First-principles data

With LDA, we obtain for a thin (10-10)-oriented layer of MoP (molybdenum phosphide) (≈8 Å thick, P → C substitution at the outermost P sites) a density of states N(E) averaged over approximately E_F ± 0.2 eV of 0.632 states/eV per atom.

Calculations on Ru2GeSi in Pmn21 with PBEsol yield a density of states N(E) averaged over approximately E_F ± 0.2 eV of 0.698 states/eV per atom.

With PBE, we obtain for the (11-20) surface of Ta2Nb2C3 in R3m (4.7 Å film) a density of states N(E) averaged over approximately E_F ± 0.2 eV of 0.603 states/eV per atom.

Calculations on the (1 1 0) rock-salt HfN surface (14.5 Å thick) with LDA yield a density of states N(E) averaged over approximately E_F ± 0.2 eV of 0.377 states/eV per atom.

Calculations on the (10-11) GeSb2Te4 surface in R-3m (3.7 Å thick) with WC yield a density of states N(E) averaged over approximately E_F ± 0.2 eV of 0.494 states/eV per atom.

Calculations on Ni2CuSn in Ama2 with PBEsol yield a density of states N(E) averaged over approximately E_F ± 0.2 eV of 0.585 states/eV per atom.

With revPBE, we obtain for the (110) surface of NiSi2 in Fm-3m (13.5 Å film) a density of states N(E) averaged over approximately E_F ± 0.2 eV of 0.298 states/eV per atom.

With PBE, we obtain for the (11-20) surface plane of AuAg intermetallic in P-6m2 (8.7 Å thick) a density of states N(E) averaged over approximately E_F ± 0.2 eV of 0.353 states/eV per atom.

With PBEsol, we obtain for Ni2Cu3 in Immm a density of states N(E) averaged over approximately E_F ± 0.2 eV of 0.926 states/eV per atom, a spin polarisation in the vicinity of the Fermi level of -44.09 % and a largest local spin magnetic moment μ_spin of 0.252 μ_B.

Calculations on the (11-20) surface of 1H-CaAlSi in P-6m2 (4.2 Å film) with PBEsol yield a density of states N(E) averaged over approximately E_F ± 0.2 eV of 1.149 states/eV per atom.

Calculations on the (11-20) surface of ZnSnCTe in R3m (5.7 Å film) with PBEsol yield a density of states N(E) averaged over approximately E_F ± 0.2 eV of 0.356 states/eV per atom.

Calculations on the (010) surface of orthorhombic TiNiSi in Pnma (5.4 Å film) with LDA yield a density of states N(E) averaged over approximately E_F ± 0.2 eV of 1.317 states/eV per atom.